Simulation summary

HISS gives I substituting for Br (site 1 of 2) in Tl2PdFBr3 (Amm2) (1 in 12) a calculated gap between filled and empty levels of 2.053 eV.
WC gives a ruthenium-for-arsenic substitution in As1 In1 S4 (No. 82) (1 in 5) a calculated gap between filled and empty levels of 0.304 eV.
HSE06 hybrid DFT predicts that a neutral arsenic vacancy (site 1 of 4) in Al3 As4 In4 Sb3 (No. 160) (42-atom cell) has a calculated gap between filled and empty levels of 0.000 eV.
GGA-PBEsol gives a cadmium-for-indium substitution (site 3 of 3) in Al2 As7 In5 (No. 119) (1 in 10) a calculated gap between filled and empty levels of 0.000 eV.
SCAN+rVV10 gives Al1 Ga3 In2 Sb6 (No. 6) a calculated gap between filled and empty levels of 0.046 eV.
r2SCAN meta-GGA predicts that neutral interstitial silicon in Ni1 Ru1 Si2 Ta2 (No. 160) (24-atom cell) (remark: doubtful: a label or description may not fit the structure that was computed) has a calculated gap between filled and empty levels of 0.000 eV.
HSE06 hybrid DFT predicts that a neutral tin-on-germanium antisite (site 1 of 12) in Ge12 Si1 Sn1 (No. 160) (42-atom cell) has a calculated gap between filled and empty levels of 0.035 eV.
HSE06 hybrid DFT predicts that an antimony-for-selenium substitution in Al2 Mg1 Se4 (No. 82) (1 in 20) has a calculated gap between filled and empty levels of 1.497 eV, a net spin moment of the cell of 1 μB and a largest spin moment on one atom of 0.356 μB.
r²SCAN0 predicts that a neutral nitrogen vacancy in Ac1 N4 V1 Zn2 (No. 121) (32-atom cell) has a calculated gap between filled and empty levels of 2.070 eV, a net spin moment of the cell of 1 μB and a largest spin moment on one atom of 0.725 μB.
HISS predicts that neutral interstitial arsenic in Al5 As6 In1 (No. 5) (48-atom cell) has a calculated gap between filled and empty levels of 0.836 eV, a net spin moment of the cell of 1 μB and a largest spin moment on one atom of 0.192 μB.
HSE06 hybrid DFT predicts that a nitrogen-for-arsenic substitution (site 2 of 2) in As2 In4 P1 Sb1 (No. 82) (1 in 8) has a calculated gap between filled and empty levels of 0.089 eV.
DFT-LDA gives Pb3 S1 Se2 (No. 2) a calculated gap between filled and empty levels of 0.017 eV.
HSE06 hybrid DFT predicts that a cerium-for-lanthanum substitution in monoclinic LaVO4 (1 in 4) has a calculated gap between filled and empty levels of 2.693 eV, a net spin moment of the cell of 1 μB and a largest spin moment on one atom of 0.971 μB.
GGA-PBEsol predicts that a silver-for-copper substitution (site 2 of 3) in gamma-CuMoO4 (1 in 6) has a calculated gap between filled and empty levels of 0.000 eV.
GGA-PBEsol predicts that a manganese-for-iron substitution in Fe1 Li1 Mg1 O3 (No. 5) (1 in 8) has a calculated gap between filled and empty levels of 0.090 eV.
MS0 gives Ca substituting for In in AgInSe2 (R-3m) (14.3% Ca) a calculated gap between filled and empty levels of 0.000 eV.